{"formula": "W2CrSe4Te2", "sg": "P3m1", "case": "at 6 GPa", "xc": "r2SCAN+rVV10", "change in volume [%]": -9.838}
{"formula": "SrCaMgAl7", "sg": "P-4m2", "case": "at 6 GPa", "xc": "r²SCAN", "change in volume [%]": -8.570}
{"formula": "C6H10O3", "sg": "P32", "case": "at 2 GPa", "xc": "r2SCAN+D3(BJ)", "remark": "doubtful: two programs disagree under rVV10", "change in volume [%]": -10.56}
{"formula": "Ga5Al3Se7S", "sg": "P3m1", "case": "at 1.5 GPa", "xc": "HSE06+D3", "change in volume [%]": -5.532}
{"formula": "intermetallic Ni5Cu3In4", "sg": "P3m1", "case": "at 8 GPa", "xc": "r²SCAN", "change in volume [%]": -4.799}
{"formula": "chromium titanium hafnium nitride (CrTi2HfN4)", "sg": "R3m", "case": "at 2 GPa", "xc": "GGA-PBEsol", "change in volume [%]": -0.688}
{"formula": "gold silver antimonide (Au5Ag4Sb)", "sg": "P3m1", "case": "at 16 GPa", "xc": "r²SCAN", "change in volume [%]": -11.28}
{"formula": "Ti2Pt3S3Se7", "sg": "P3m1", "case": "at 2 GPa", "xc": "r2SCAN+D3(BJ)", "change in volume [%]": -5.086}
{"formula": "Ge3Bi2Se6", "sg": "R3m", "case": "at 1 GPa", "xc": "r2SCAN+rVV10", "change in volume [%]": -2.930}
{"formula": "Cd5S3SeTe", "sg": "R3m", "case": "at 8 GPa", "xc": "r²SCAN", "change in volume [%]": -8.516}
{"formula": "Pb5S2SeTe2", "sg": "I4mm", "case": "at 1 GPa", "xc": "r²SCAN", "change in volume [%]": -2.541}
{"formula": "chromium palladium telluride (Cr2PdTe6)", "sg": "P-31m", "case": "at 4 GPa", "xc": "GGA-PBEsol", "change in volume [%]": -6.419}